r2SCAN meta-GGA run on Sc4CoNi3 in P4/mmm, (110) surface, 11.0 Å film finished: magnetic moment per atom = 0.13 μB per atom
r2SCAN-L run on monoclinic LaBi3In4O12 in Pm finished: theoretical band-gap energy = 3.02 eV
optB88-vdW run on triclinic TaNbAsP in P1, neutral vacancy on the P sublattice (site 1 of 2), cell size N_atoms = 24 finished: electronic DOS in a window of about ±0.4 eV centered on the Fermi energy = 0.418 states/eV per atom
r2SCAN+D3(BJ) run on rhombohedral Sb3Se2 in R-3m, S on the Se site, 1/14 substitution finished: lattice parameter a = 4.068 Å, lattice parameter c = 28.85 Å, ⟨d_NN⟩ (dopant site, 3-fold coordination) = 2.722 Å, ΔV/V (per-atom volumes) = -0.417 %
HSE06 hybrid DFT run on hexagonal Zr2InN in P6_3/mmc, W on the Zr site, doped with 6.25% tungsten finished: electronic DOS in a window of about ±0.4 eV centered on the Fermi energy = 0.330 states/eV per atom
HSE06 hybrid DFT run on orthorhombic SrY2Te4 in Cmcm finished: enthalpy of formation = -1.75 eV atom⁻¹
r2SCAN meta-GGA run on cubic Sc4C3 in I-43d, Au on the Sc site, 1/16 substitution finished: lattice parameter a = 7.194 Å, ⟨d_NN⟩ (dopant site, 3-fold coordination) = 2.225 Å, ΔV/V (per-atom volumes) = -0.501 %
TPSSh run on CsVSe3 in C2221, neutral Se vacancy (next to 2 V), 40-atom cell (remark: doubtful) finished: theoretical maximum gap around the Fermi energy = 0.271 eV, theoretical HOMO-LUMO gap = 0.271 eV
r2SCAN+SOC run on tetragonal Ti2Au in I4/mmm finished: electronic DOS in a window of about ±0.4 eV centered on the Fermi energy = 0.696 states/eV per atom
r2SCAN meta-GGA run on monoclinic InGa4BP6 in Cm finished: V/N = 19.6 Å3/atom
HSE06 hybrid DFT run on orthorhombic CaSnO3, (100) surface, 8.5 Å thick film finished: ⟨d_NN⟩ = 2.062 Å, distance between the top and bottom atomic planes of the slab = 7.604 Å, shortest interatomic contact = 1.939 Å
DFT-LDA run on monoclinic In3Ga2PAs4 in Cm, (010) surface, 4.2 Å thick film finished: E_vac − E_CBM = 3.71 eV